DFT results

Gd2S3 (Pnma), (001) surface, 15.1 Å film | PBEsol | electron affinity χ: 3.61 eV
InSiTe$_{3}$, Ga at the In position in a sheet, 1-in-6 replacement | PBEsol | electron affinity χ: 4.53 eV